First-principles data

GeSn4SiN8 [No. 6] / PET-OMat-S (machine-learned potential) / polycrystalline longitudinal elastic wave velocity vl: 5.802 km/s / transverse sound velocity vt of the polycrystalline aggregate: 2.711 km/s / elastic-constant Debye temperature TD: 366.9 K
SnSiGeN4 [No. 6] / PBEsol / polycrystalline longitudinal elastic wave velocity vl: 6.678 km/s / transverse sound velocity vt of the polycrystalline aggregate: 3.527 km/s / elastic-constant Debye temperature TD: 500.6 K